{"formula": "VPt4", "sg": "I4/m", "xc": "r²SCAN", "formation enthalpy [eV per atom]": -0.4}
{"formula": "Ta2NbMo3", "sg": "C2/m", "xc": "GGA-PBEsol", "formation enthalpy [eV per atom]": -0.1}
{"formula": "Ce2Se2BrCl", "sg": "P-4m2", "case": "1 + 1 superlattice", "xc": "BEEF-vdW", "remark": "doubtful: it includes the strain energy of another functional's geometry", "formation enthalpy [eV per atom]": -1.9}
{"formula": "intermetallic MgTaPtAu", "sg": "P4/mmm, tetragonal", "case": "(2+2) SL", "xc": "MACE-MPA-0 (machine-learned potential)", "formation enthalpy [eV per atom]": -0.5}
{"formula": "TiCl2I2", "sg": "Cmmm", "xc": "r2SCAN+D3(BJ)", "formation enthalpy [eV per atom]": -1.4}
{"formula": "iron dinitride", "sg": "Pnnm, orthorhombic", "xc": "GGA-PBEsol", "formation enthalpy [eV per atom]": -0.1}
{"formula": "intermetallic VPd2Pt2", "sg": "P4/n, tetragonal", "case": "(2+2) SL", "xc": "GGA-PBEsol", "formation enthalpy [eV per atom]": -0.3}
{"formula": "intermetallic Nb2MoCu", "sg": "P4/mmm, tetragonal", "xc": "PET-OMat-S (machine-learned potential)", "formation enthalpy [eV per atom]": 0.0}